We ran r2SCAN on Ti2Cr4Si5 [Ibam] and found that its magnetic moment is 0.0 μB per atom.

When NpBr4 [P2/c] is calculated with r²SCAN+rVV10, the magnetic moment is 0.6 μB per atom.

When K3Cr(O2)4 [I-42m, No. 121] is calculated with r2SCAN, the magnetic moment is 0.1 μB per atom.

We ran r2SCAN on Y4CuAg [P4/mmm] and found that its magnetic moment is 0.0 μB per atom.